First-principles data

PBE+D3(BJ) run on Zn2CdS2Se [P3m1] finished: CBM effective mass = 0.13 m₀
GLLB-SC run on SrAl2TiO6 [R32], at 6 GPa (remark: doubtful) finished: CBM effective mass = 3.30 m₀
DFT (LDA) run on ordered Sn0.5Si0.5O2 [I-4m2] finished: CBM effective mass = 0.32 m₀
DFT-PBEsol run on ScGe2NbO8 [I-4], +2% uniaxial strain along [001] (remark: doubtful) finished: CBM effective mass = 1.76 m₀
DFT-PBE run on Ba3B2As4 [P2_12_12_1], +2% biaxial strain in the (010) plane, other dimensions held (remark: doubtful) finished: CBM effective mass = 0.81 m₀
r2SCAN+rVV10 run on Al2SeS [P3m1], at 4.5 GPa finished: CBM effective mass = 0.77 m₀
r2SCAN+rVV10 run on Pb2ScSbO6 [P4/mmm], +3.6% biaxial strain in the (100) plane finished: CBM effective mass = 0.31 m₀
MS2 run on Ga2CS [R3m], +2% uniaxial strain along [0001] finished: CBM effective mass = 0.33 m₀
DFT-PBE run on ordered SnZr0.5Ti0.5O3 [Pmm2], +2% uniaxial strain along [001] finished: CBM effective mass = 0.34 m₀
DFT-PBE run on ordered Zn0.5Cd0.5Ga2O4 [F-43m] finished: CBM effective mass = 0.20 m₀
DFT-r2SCAN run on ordered Zn0.5Cd0.5WO4 [P2] finished: CBM effective mass = 1.96 m₀
DFT-r2SCAN run on ordered ZnSn0.5Ge0.5O3 [R3], +2.25% biaxial strain in the (0001) plane, other dimensions held finished: CBM effective mass = 0.22 m₀
DFT-PBEsol run on RbSO2F [P2_1/m], +1% biaxial strain in the (001) plane (remark: doubtful) finished: CBM effective mass = 1.86 m₀
DFT-r2SCAN run on VNb2TaO10 [Pm], +2% uniaxial strain along [010], other dimensions held (remark: doubtful) finished: CBM effective mass = 2.34 m₀
DFT-r2SCAN run on GaVC2 [P63mc] finished: CBM effective mass = 0.71 m₀
DFT-PBEsol run on alpha-quartz SiO2 [P3221], +2.4% biaxial strain in the (0001) plane finished: CBM effective mass = 0.51 m₀; vs observed: SiO2 (amorphous): electron mass = 0.5 m_e (film, tunnelling effective mass, thermally grown thin oxide, Fowler-Nordheim tunnelling)
GFN1-xTB (tight binding) run on ordered W0.5Mo0.5SSe [Cm], +1.5% biaxial strain in the (100) plane, other dimensions held (remark: doubtful: it relaxed to a cell whose proportions differ from the given one's by over 8%) finished: CBM effective mass = 0.88 m₀
WC run on ordered Sc0.5In0.5N [P4/mmm] finished: CBM effective mass = 0.12 m₀
PBE+D3(BJ) run on Al4Ga2As3Sb3 [Cm], +1.5% biaxial strain in the (100) plane finished: CBM effective mass = 0.07 m₀
DFT-PBE run on ordered AlP0.5As0.25Sb0.25 [Cm] (remark: doubtful) finished: CBM effective mass = 0.34 m₀
LAK run on Ga3Al2N5 [I-4m2] finished: CBM effective mass = 0.24 m₀
LAK run on Sn2YKO6 [Amm2] finished: CBM effective mass = 0.26 m₀
DFT-PBEsol run on ordered In0.5GaAl0.5O3 [Cm] finished: CBM effective mass = 0.26 m₀
DFT-PBEsol run on ordered Mg2Cd0.5Zn0.5As2 [Pm], -1.5% biaxial strain in the (100) plane finished: CBM effective mass = 0.21 m₀